tetragonal TaNb2In (P4/mmm) was studied in DFT (r2SCAN), where its states at Fermi level with spin-orbit coupling equals 0.53 per eV per atom. monoclinic Ca2PtGa3 (Cm) was studied in DFT (r2SCAN), where its volume equals 20.6 Å³ per atom. Ti4C2Se (Cmcm) was studied in DFT (r2SCAN), where its electrons per atom (filled shells, Ti 3d) equals 2.9, its band centre from the Fermi level (filled shells, Ti 3d) equals -2.66 eV, its electrons per atom (filled shells, C 2p) equals 3.4, its band centre from the Fermi level (filled shells, C 2p) equals -3.61 eV, its electrons per atom (filled shells, Se 4p) equals 4.5 and its band centre from the Fermi level (filled shells, Se 4p) equals -5.85 eV. triclinic In5Ga2Bi4 (P-1) was studied in r²SCAN+rVV10, where its states at Fermi level with spin-orbit coupling equals 0.36 per eV per atom. Within DFT (r2SCAN), Sc3HfTi2N6 (C2/m) is found to have an electrons per atom (filled shells, N 2p) of 4.2 and a band centre from the Fermi level (filled shells, N 2p) of -4.78 eV. BaAg2SnTeS3 (P1) was studied in r²SCAN+rVV10, where its bulk over shear modulus equals 2.28, its longitudinal sound speed equals 3.06 km/s, its transverse sound speed equals 1.61 km/s, its mean sound speed equals 1.80 km/s, its Debye temperature equals 179 K and its minimum lattice thermal conductivity equals 0.39 W/(m K). triclinic Ni13Al2 (P-1) was studied in DFT (r2SCAN), where its bulk modulus equals 203 GPa. Within DFT (r2SCAN), MnIrSi (P-62m) is found to have a unscreened plasma energy of free electrons of 3.61 eV, a least unscreened plasma energy over polarisations of 2.54 eV, a lowest plasmon of 22.10 eV, a sunlight absorbed by an opaque piece of 48 %, a daylight through a 10 nm film of 28 % and a width of hyperbolic range of 0.00 eV. Rb2GeCl4F2 (C2/m) was studied in r²SCAN+rVV10, where its electron density of states mass equals 0.77 m_e, its effective density of conduction states at 300 K equals 1.7e+19 per cm³, its distance to the next conduction band equals 3.24 eV, its hole mass equals 1.7 m_e, its hole density of states mass equals 2.9 m_e and its effective density of valence states at 300 K equals 1.2e+20 per cm³. Within r²SCAN shifted to the HSE06 gap, monoclinic CaSeO3 (P2_1/m) is found to have a refractive index at long wavelengths of 1.88, an electronic permittivity of 3.55, a refractive index at 589 nm of 1.92, a birefringence at long wavelengths of 0.165, a birefringence at 589 nm of 0.179 and a Abbe number of 36. Within DFT (r2SCAN), hexagonal Dy(OH)3 (P6_3/m) is found to have a field gradient Vzz (O) of 12.7 ×10²¹ V/m², a field gradient's asymmetry (O) of 0.05, a quadrupole coupling size (O) of 7.89 MHz, a highest NQR line (O) of 2.37 MHz, a field gradient Vzz (H) of 4.51 ×10²¹ V/m² and a field gradient's asymmetry (H) of 0.01. Pb3Se2Br2 (C2/m) was studied in r²SCAN+rVV10 shifted to the HSE06 gap, where its refractive index at long wavelengths equals 2.91, its electronic permittivity equals 8.47, its refractive index at 589 nm equals 3.45, its birefringence at long wavelengths equals 0.377, its birefringence at 589 nm equals 0.774 and its onset of direct absorption at 1 per μm equals 1.87 eV. Li3NbO4 (I4/mmm) was studied in DFT (r2SCAN), where its energy above hull equals 62 meV/atom, its cohesive energy equals 5.38 eV/atom and its density equals 4.14 g/cm³. cubic NbFe4Sn (F-43m) was studied in DFT (r2SCAN), where its elastic constant (C11) equals 249 GPa, its elastic constant (C12) equals 117 GPa and its elastic constant (C44) equals 97.7 GPa. Within DFT (r2SCAN), monoclinic LaRhAu2 (C2/c) is found to have a plasma frequency of 3.11 eV, a rms Fermi velocity of 4.57 ×10⁵ m/s, a resistivity times mean free path of 25.4 ×10⁻¹⁶ Ω m², a lowest plasma frequency of 2.70 eV, a highest plasma frequency of 3.41 eV and a resistivity times mean free path along best axis of 21.5 ×10⁻¹⁶ Ω m². Within DFT (r2SCAN), monoclinic BaCu3Zn9 (C2/m) is found to have a colour CIELAB (L*) of 87, a colour CIELAB (a*) of -1, a colour CIELAB (b*) of 1 and a colour CIELAB (C*) of 2. orthorhombic Pd6PtAg5 (Immm) was studied in DFT (r2SCAN), where its electrons per atom (filled shells, Pd 4d) equals 9.4, its band centre from the Fermi level (filled shells, Pd 4d) equals -2.10 eV, its electrons per atom (filled shells, Pt 5d) equals 9.1, its band centre from the Fermi level (filled shells, Pt 5d) equals -2.52 eV, its electrons per atom (filled shells, Ag 4d) equals 9.8 and its band centre from the Fermi level (filled shells, Ag 4d) equals -4.26 eV. triclinic C16H26Cl4N2O8Pt (P-1) was studied in r²SCAN+rVV10, where its shear modulus equals 7.4 GPa, its Young's modulus equals 19.5 GPa, its Poisson ratio equals 0.32, its density equals 2.17 g/cm³, its hydrostatic bulk modulus equals 17.1 GPa and its universal anisotropy index equals 2.2. Within DFT (r2SCAN), CaSi2O5 (P-1) is found to have an electrons per atom (filled shells, Si 3p) of 0.9, a band centre from the valence band top (filled shells, Si 3p) of -5.20 eV, an electrons per atom (filled shells, O 2p) of 5.2 and a band centre from the valence band top (filled shells, O 2p) of -2.96 eV. Within r²SCAN shifted to the HSE06 gap, monoclinic K2TlF3 (C2/m) is found to have an onset of direct absorption at 1 per μm of 5.28 eV, a calculated onset above band gap of 0.32 eV, an onset of direct absorption at 10 per μm of 5.36 eV, a direct absorption at 589 nm of 0.00 per μm and an efficiency of an ideal solar cell 0.5 μm thick by direct absorption of 0.0 %. Within DFT (r2SCAN), AgPtF4 (I4/mcm) is found to have an electron density of states mass of 18 m_e, an effective density of conduction states at 300 K of 1.9e+21 per cm³, a distance to the next conduction band of its spin of 0.00 eV, a hole mass of 2.8 m_e, a hole density of states mass of 4.9 m_e and an effective density of valence states at 300 K of 2.7e+20 per cm³. cubic Ba2BiPtO6 (Fm-3m) was studied in DFT (r2SCAN), where its colour CIELAB (L*) equals 57, its colour CIELAB (a*) equals -3, its colour CIELAB (b*) equals -10 and its colour CIELAB (C*) equals 10. monoclinic C5H7N9 (Pc) was studied in r²SCAN+rVV10, where its bulk modulus equals 18 GPa. brannerite-type CuV2O6 (C2/m) was studied in DFT (r2SCAN) (remark: elastically unstable), where its elastic constant (C44) equals -44.7 GPa, its elastic constant (C55) equals 58.7 GPa, its elastic constant (C66) equals 19.2 GPa, its elastic constant (C15) equals -27.2 GPa, its elastic constant (C25) equals -54.1 GPa and its elastic constant (C35) equals -62.2 GPa.